Calculated properties

When Pb4SSeTe2 (No. 10) (+1.8% shear deformation between [100] and [010]) is calculated with PBE, the calculated smallest direct gap is 0.550 eV.